Simulation summary

monoclinic TmSbO₄ in P2₁/c
functional: r2SCAN shifted to the HSE06 gap
remark: 4f levels left out
direct optical absorption onset E_onset at 1 μm⁻¹: 4.49 eV
calculated excess of the optical onset over the energy gap: 0.16 eV
direct optical absorption onset E_onset at 10 μm⁻¹: 5.21 eV
α at 589 nm (direct transitions only): 0.00 per μm
ideal solar conversion efficiency of a 0.5 micron thick PV cell without phonon-assisted absorption: 0.0 %

tetragonal K₂BiAlTe₄ in I4̄2m
functional: HSE06
calculated lowest direct bandgap: 1.86 eV
calculated band-gap energy (incl. SOC): 0.71 eV
calculated direct band gap with SOC: 1.45 eV